Calculated properties

TaAs$_{2}$ (P6$_{2}$22) by GGA-PBEsol -> lowest q = 0 optical phonon frequency ν$_{opt}$ (minus sign if imaginary) 70.91 cm^-1
2H-SiC by MACE-MPA-0 (machine-learned potential) -> lowest q = 0 optical phonon frequency ν$_{opt}$ (minus sign if imaginary) 260.6 cm^-1